crystal	system	method	remark	log10(θ) at adsorption-desorption equilibrium for the intact molecule, 250 °C, reactions ignored
model SiOCH: methylated a-SiO2, 2.8 Si-CH3 nm⁻², 1.4 OH nm⁻²	dichlorodimethylsilane adsorbed, lateral cell area 1.45 nm², under 10 Pa of gas	transition-state theory on optB88-vdW//r2SCAN+rVV10	not checked against measurements; one patch of a glass that a learned potential made; the slab may have a lower form	-5.7
β-Si3N4(0001) with 6.0 × 10¹⁴ cm⁻² OH and 6.0 × 10¹⁴ cm⁻² NH	bis(ethylcyclopentadienyl)ruthenium adsorbed on a full inhibitor layer of (dimethylamino)trimethylsilane (bound by SiMe3(NMe2) + H* → SiC3H9* + C2H7N; 2.0 per nm²), lateral cell area 1.50 nm², under 10 Pa of gas	transition-state theory on ωB97M-V//r2SCAN+rVV10	not checked against measurements; the slab has a lower form; with estimated vibrations	-8.1
clean Ru(0001)	(cyclopentadienyl)tris(dimethylamido)hafnium adsorbed on a full inhibitor layer of butanethiol (bound by BuSH → C4H9S* + ½ H2; 5.7 per nm²), less one molecule per cell,, lateral cell area 1.57 nm², under 10 Pa of gas	transition-state theory on r2SCAN+rVV10	not checked against measurements; with estimated vibrations	-9.0
clean W(110)	bis(ethylbenzene)molybdenum adsorbed on a full inhibitor layer of pyridine (bound by pyridine → C5H4N* + ½ H2; 4.7 per nm²), less one molecule per cell,, lateral cell area 1.48 nm², under 10 Pa of gas	transition-state theory on optB88-vdW//r2SCAN+rVV10	not checked against measurements; a structure isn't fully relaxed; with estimated vibrations	-3.1